First-principles data

We ran LAK on r2SCAN geometries on a Zn atom (bonded to 4 O; 3.78 Å from the defect) at an O vacancy holding one H (charge -1; as H on metal; the missing O was bonded to 2 In and 1 Ga; nearest metals Ga at 1.5 Å, In at 1.8 Å, In at 2.3 Å, Zn at 3.1 Å and Zn at 3.2 Å) in a-InGaZnO4 (cooling rate 3 K/ps) (remark: such values missed their lab check; a learned potential made the glass; it may ionize in a larger cell; metals trap two of the electrons, and in HSE06 such forms are almost never as stable as charge +1) and found that its ⁶⁷Zn quadrupole coupling C_Q (eQV_zz/h) is -11.7 MHz.